Simulation summary

Task: estimate the r2SCAN meta-GGA result for the Mg_Al defect in rhombohedral lanthanum aluminum oxide (charge state -1) (remark: such values missed their lab check, which had only other elements).
Answer: La 3d ΔBE (initial state, defective minus perfect crystal, 2-atom average at 3.2 Å from the defect center) -0.11 eV, La 3d ΔBE (initial state, defective minus perfect crystal, 6-atom average at 3.3 Å from the defect center) -0.16 eV and Al 2p ΔBE (initial state, defective minus perfect crystal, 2-atom average at 3.8 Å from the defect center) -0.25 eV

Task: estimate the transition-state theory on rev-vdW-DF2//r2SCAN+rVV10 result for the reaction Si-H* + SiH4 → Si-SiH3* + H2 on Si(110), with one H on each top Si atom (1.25 nm² cell, gas at 10 Pa) (remark: not checked against measurements).
Answer: decadic logarithm of the rate constant for release of the gaseous product from the surface in s⁻¹ at 250 °C 11.8

Task: estimate the HSE06 on r2SCAN geometries result for an In atom (with a share of the trapped electrons; neighbours O at 2.17, 2.20, 2.34 and 2.45 Å; nearest metal Zn at 2.68 Å; 2.53 Å from the defect) at interstitial H (charge -1; as a hydroxyl; nearest metals Zn at 2.5 Å, Zn at 2.5 Å, In at 2.5 Å, Zn at 2.6 Å and Zn at 2.8 Å) in amorphous InZnO_x (In/Zn = 1/2) (remark: such values missed their lab check, which had only other elements; a learned potential made the glass; metals trap two of the electrons, and in HSE06 such forms are almost never as stable as charge +1).
Answer: QCC C_Q for In-115 -403 MHz and quadrupolar asymmetry parameter η_Q 0.28

Q: What does rev-vdW-DF2//r2SCAN+rVV10 give for the reaction Hf(OtBu)4 → Hf(OtBu)3* + OtBu* (Hf(OtBu)4 = tetrakis(tert-butoxo)hafnium) on amorphous Ta2O5 with 4.7 OH per nm² (1.27 nm² cell) (remark: r2SCAN+rVV10 missed its lab check on barriers; crowded by its periodic images; one patch of a glass that a learned potential made; the slab has a lower form)?
A: The E_a from the adsorbed state is 0.72 eV and the transition-state energy referenced to the reactants at infinite separation is -1.30 eV.

Task: estimate the HSE06 hybrid DFT result for In_i diffusion in ferroelectric orthorhombic hafnium dioxide (path: the lowest for long-range travel along one line, charge +1) (remark: a rival form or path lies close; not checked against measurements).
Answer: activation volume for migration (positive when the barrier increases with pressure) 5.1 Å3, slope of migration energy vs. tensile biaxial strain in the (001) plane -207 meV/% and slope of the hopping barrier versus tensile strain for uniaxial loading along [100] -168 meV/%

Q: What does CCSD(T)//ωB97X-D3(BJ) give for the dissociation of H2CS into CH2 and S in the gas phase (remark: not checked against measurements)?
A: The dissociation energy at 0 K is 5.55 eV.

Q: What does r2SCAN ΔSCF on r2SCAN+rVV10 geometries give for a C atom (in C4F4; bonded to F and C, and to O of the surface) of reacted hexafluorobutadiene (split into C4F4 (on O and Zr) and 2 × F (on Zr)) on bare (-111) surface of monoclinic ZrO2 (surface concentration Γ = 0.75 nm⁻²) (remark: its lab check passed, but had no case like this; other products may be lower; less sure, as electrons probably drifted into a level that the hole pulls down)?
A: The C 1s binding energy (referenced to the vacuum level of the adsorbate-free surface, calibrated to one measured line) is 295.02 eV.

Task: estimate the PBE0-D3(BJ) on r2SCAN+rVV10 geometries result for the reaction Si-CH3 + H2S → Si-SH + CH4 of one molecule with one Si-CH3 bond in hydrogenated amorphous silicon carbonitride (SiCN:H) with 39% H (modelled as Si36N22C28H54) (at the bond with the lowest transition state found) (remark: barely checked against measurements; the glass is a bond-switching model; probably about 0.2 eV too low, to judge by coupled cluster on molecules; a higher saddle may lie on the way).
Answer: activation energy relative to the molecule's lowest-energy state next to the bond 1.67 eV

Q: What does r2SCAN+rVV10 give for the etch step (*O)Si(OH)3 + H2O(g) + H2O(g) → *OH + H2O(g) + Si(OH)4(g) (H2O breaking the last Si-O back bond, with a second H2O as the proton's relay; once the site has reacted with 1 H2O) on hydroxylated (0001) surface of α-quartz SiO2 with 9.7 geminal Si-OH groups per nm² (cell area 1.44 nm²) (remark: charges from the smooth valence density)?
A: The Bader charge Q_B (reacting Si, TS) is 3.22 e.

Q: What does RPBE on rescaled rev-vdW-DF2 geometries give for the Si-terminated NiSi2(111) surface with one Si atom at 1.4 Å depth replaced by Zn (remark: the same calculation in rev-vdW-DF2 missed its lab check on pure metals)?
A: The formation energy of substitutional Zn on the Si site (referenced to the elemental solids) is 0.19 eV and the E_seg (vs. equivalent site 4.6 Å deep, negative when this site is preferred) is 0.43 eV.

Q: What does r2SCAN meta-GGA give for the Ru_Al defect in ordered Sc0.125Al0.875N [#8] (alloy with ordered site occupancy, 2a crystallographic site with 4 adjacent nitrogen atoms, 1.91 Å away on average) (remark: this charge state isn't settled)?
A: The closest ruthenium–nitrogen distance, charge state -1 is 2.11 Å and the Ru displacement from the ideal lattice site, charge state -1 is 0.13 Å.

Q: What does rev-vdW-DF2 give for the dissociation of adsorbed AlCl4 into adsorbed AlCl3 and Cl on the Al/Rh-terminated RhAl(110) surface (remark: this method puts whole depositions too far uphill)?
A: The ΔE of reaction with adsorbates at infinite separation is -0.42 eV.

Q: What does r2SCAN meta-GGA give for a Zn atom (with a share of the trapped electrons; neighbours O at 2.01, 2.05 and 2.14 Å; nearest metal Ga at 2.42 Å; 3.24 Å from the defect) at interstitial H (charge -1; as a hydroxyl; nearest metals Zn at 2.4 Å, Zn at 2.6 Å, In at 2.8 Å, Zn at 3.2 Å and In at 3.3 Å) in low-density amorphous InGaZnO4 (5.53 g/cm³) (remark: a learned potential made the glass; metals trap two of the electrons, and in HSE06 such forms are almost never as stable as charge +1)?
A: The change in s-orbital occupation in the atomic sphere relative to the same atom in the defect-free structure is 0.08.

Q: What does HSE06 hybrid DFT give for missing oxygen atom in amorphous Ga-Zn oxide with an Ga-to-Zn atomic ratio of 2:1 (structure 3, 168 atoms per cell, E_F = E_C, μ = ½E(O2)) (remark: a learned potential made the glass; not checked against measurements)?
A: The min. E_f over sites (charge state +2) is 3.12 eV and the min. E_f over sites (charge state 0) is 2.97 eV.

Q: What does HSE06 on r2SCAN geometries give for an O atom (bonded to 2 In and 1 Zn at 2.00 to 2.05 Å) in non-crystalline In–Ga–Zn oxide with [In]:[Ga]:[Zn] = 5:1:3 (melt-quench model no. 2, without defects) (remark: such values missed their lab check; a learned potential made the glass; the sign means little, as η is near 1)?
A: The nuclear quadrupole coupling constant C_Q of ¹⁷O is -4.04 MHz.

Task: estimate the ωB97M(2)//PBE0-D3(BJ) result for the gas-phase reaction TiCl3(iPr-amd) → TiCl3 + iPr-amd (iPr-amd: N,N'-diisopropylacetamidinato) (remark: not checked against measurements).
Answer: bond strength as the dissociation enthalpy at T = 298 K 359.7 kJ mol⁻¹

Q: What does LAK on r2SCAN geometries give for an In atom (bonded to 5 O at 2.05 to 2.35 Å) in non-crystalline In–Ga–Zn oxide with [In]:[Ga]:[Zn] = 1:3:6 (melt-quench model no. 1, without defects) (remark: such values missed their lab check, which had only other elements; a learned potential made the glass)?
A: The QCC C_Q for In-115 is 236 MHz.

Task: estimate the optB88-vdW//rev-vdW-DF2 result for SiH2Cl2 adsorbed on Si-terminated NbSi2(10-12) precovered with 5.2 I per nm² (supercell area of 1.53 nm²) (remark: the same calculation in rev-vdW-DF2 missed its lab check on clean surfaces; the surface itself rearranges; an adsorbed state may be short-lived; it binds differently on the clean surface).
Answer: ΔE_ads relative to the clean surface (positive = weaker adsorption) 0.15 eV

Q: What does r2SCAN on HSE06 geometries give for the V_Mg–V_Mg complex in MgO (magnesia) (charge -2, spin 1, about D2h symmetry, nucleus: O with 4 Mg at 2.04 to 2.11 Å, with the most spin, mean of 2 alike)?
A: The ¹⁷O NQCC is -13.6 MHz and the ∫(ρ↑ − ρ↓) dV over the atom's Voronoi cell is 0.730 electrons.

Q: What does CCSD(T)//ωB97X-D3(BJ) give for dissociative electron capture by gaseous RhH(CO)3 to form the RhH(CO)2⁻ anion and neutral CO (remark: not checked against measurements)?
A: The thermochemical threshold E_th(0 K) is 0.19 eV.

Task: estimate the HSE06 (partly with r2SCAN force constants) + T-matrix and Boltzmann transport result for Er on Si's site in 4H-SiC [P63mc] (4H polytype, quasi-cubic (k) Si site, charge -1, no free-carrier scattering, 1e20 defects/cm³, averaged over directions) (remark: the same calculation in r2SCAN missed its lab check on dopants that give free carriers; the defect's scattering is probably a little low; from a small supercell, whose images affect the defect strongly).
Answer: κ_lat(200 K) 178 W m⁻¹ K⁻¹, κ_lat(400 K) 112 W m⁻¹ K⁻¹ and κ_lat(600 K) 84.6 W m⁻¹ K⁻¹

Task: estimate the transition-state theory on RPBE//r2SCAN+rVV10 result for the reaction Si (adatom) + Ge (top layer) → Si (top layer) + Ge (adatom) (an adatom's exchange into the top layer) on clean Ge(001)-2×1 (2.56 nm² cell) (remark: not checked against measurements).
Answer: log₁₀ of the first-order rate constant for barrier crossing at 300 °C, in s⁻¹ 7.0, log₁₀ of the first-order rate constant for barrier crossing at 400 °C, in s⁻¹ 7.9 and log₁₀ of the first-order rate constant for barrier crossing at 500 °C, in s⁻¹ 8.6

Task: estimate the PBE0-D3(BJ)/SMD//B3LYP-D4 result for the SiON wet-etch step in which HF and H3O⁺ jointly cleave the Si-N bond of the model cluster Si(OSiH3)2(NH2)-NHSiH3 in water (extra explicit H2O: 3, etchant: 1 mol/L, preassociated, mechanism: associative) (remark: this method missed its lab check; probably overstates the barrier, as another protonated group would leave first; another path, with a much lower barrier, may be taken instead; ωB97M-V's Si-N barriers are far below those from measured etch rates).
Answer: ΔG‡ at 25 °C (maximum rise in G from the reactants or any prior minimum) 31.6 kJ mol⁻¹ and log10 k (Eyring, per bond, k in s⁻¹, 25 °C, 1 M preassociated etchant) 7.3

Task: estimate the LAK on r2SCAN geometries result for an In atom (bonded to 6 O; 3.88 Å from the defect) at interstitial H (charge -1; as H on metal; nearest metals In at 2.0 Å, In at 2.0 Å, Zn at 2.8 Å, In at 2.9 Å and In at 3.8 Å) in amorphous In-Zn oxide (In:Zn = 1:1) (remark: such values missed their lab check, which had only other elements; a learned potential made the glass; usually not the lowest form at this charge).
Answer: QCC C_Q for In-115 -176 MHz

Task: estimate the ωB97M(2)//PBE0-D3(BJ) result for the gas-phase reaction HfFCl3 → HfFCl2 + Cl (remark: not checked against measurements).
Answer: bond strength as the dissociation enthalpy at T = 298 K 503.9 kJ mol⁻¹

Q: What does GGA-PBEsol give for anatase-phase TiO2 with 2 Nd substituted for Ti and 1 O atom removed in a cell of 12 formula units (most stable configuration found, fully relaxed cell, P1 symmetry, ideal anatase axes with a ≤ b) (remark: the same calculation in PBEsol on the r2SCAN+rVV10 structure missed its lab check; the anatase cell is partly reconstructed)?
A: The optical dielectric constant along the a axis is 5.55, the high-frequency dielectric constant along b is 5.61 and the high-frequency relative permittivity parallel to the c axis is 5.30.

Q: What does scalar-relativistic CCSD(T) give for a pair of neutral O and Pd atoms in vacuum (head-on impact, CM-frame energies, lowest electronic state obtained) (remark: not checked against measurements)?
A: The distance of closest approach at 1 eV is 1.430 Å, the distance of closest approach at 3 eV is 1.366 Å, the distance of closest approach at 10 eV is 1.238 Å, the distance of closest approach at 30 eV is 1.065 Å, the distance of closest approach at 100 eV is 0.842 Å and the distance of closest approach at 300 eV is 0.647 Å.

Task: estimate the r2SCAN meta-GGA result for the Hg_Zn defect in ZnO (zinc(II) oxide) (charge 0, atom: Zn with 4 O at 1.97 to 1.99 Å, 5.2 Å from the defect).
Answer: ground-state Bader charge of Zn 1.27 e and defect-induced change in the Bader charge on zinc 0.00 e

Q: What does a collision-limit estimate on PBE0-D3(BJ) give for the gas-phase reaction SnMe3(SiH3) → SnMe2(SiH3) + Me (remark: not checked against measurements)?
A: The upper-limit estimate of log10(k_∞ / s⁻¹) at T = 200 °C is -11.8, the upper-limit estimate of log10(k_∞ / s⁻¹) at T = 300 °C is -6.5 and the upper-limit estimate of log10(k_∞ / s⁻¹) at T = 400 °C is -2.7.

Task: estimate the transition-state theory on r2SCAN+rVV10 result for the reaction Ru(EtCp)2 → C14H17Ru* + H* (by C-H scission; Ru(EtCp)2 = bis(ethylcyclopentadienyl)ruthenium) at a full inhibitor layer of ethanol (bound by EtOH → C2H5O* + ½ H2; 5.4 per nm²) on bare Co(0001) surface (lateral cell area 1.47 nm², under 10 Pa of gas) (remark: not checked against measurements; an unconfirmed saddle; the inhibitors move aside, over an unknown barrier; with estimated vibrations).
Answer: E_a(from adsorbed state, 250 °C) in the Arrhenius rate law 2.35 eV, log10(ν / s⁻¹) of the reaction out of the adsorbed state at 250 °C 13.1, lg(k/s⁻¹) for the reaction starting from the adsorbed state, 250 °C -9.5 and log10 of the reaction probability at 250 °C -22.7

Q: What does one-shot HSE06 on r2SCAN+rVV10 orbitals and geometries give for a free-standing (01-11) film of 6 cation layers cut from hexagonal (P-3m1) La2O3 (indexed using lattice parameters 3.9, 3.9 and 6.1 Å, applied biaxial strain of -2%, nothing adsorbed) (remark: not checked against measurements; the k-mesh can miss a band edge)?
A: The ionisation potential averaged over the two faces is 5.89 eV, the E_ea averaged over the two sides is 1.06 eV and the calculated electronic band gap (counting any surface states) is 4.84 eV.

Task: estimate the DFT-LDA result for polar orthorhombic (Pca21) ZrO2 with Sr on 3.12% of the cation sites and compensating vacancies on 1.56% of the O sites ((001) film at -2% biaxial strain, one quasi-random Zr31SrO63 cell, single domain, axis 1 the long one and 3 along the polarization as counted from fluorite) (remark: not checked against measurements).
Answer: piezoelectric tensor element e31 -0.44 C/m², piezoelectric tensor element e32 -2.04 C/m², piezoelectric tensor element e15 0.01 C/m² and piezoelectric tensor element e24 0.82 C/m²